crystal, case, functional, remark, "FS segregation energy with the solute staying at the site exposed by cleavage, substitutional site in bulk Ru as zero (negative = bound) [eV]"
"Zr at the [1-210](10-12) STGB in hcp Ru (tilt axis [1-210], boundary plane (10-12))", one impurity atom per 0.69 nm², r²SCAN, not checked against measurements, -1.23